{"compound": "h-boron nitride", "space_group": "P63/mmc", "system": "Zn incorporated on the B sublattice", "method": "r²SCAN+rVV10", "remark": "the spin is unsure; this charge state isn't settled", "Zn local moment for q = +1 (PAW sphere) [μB]": 0.09}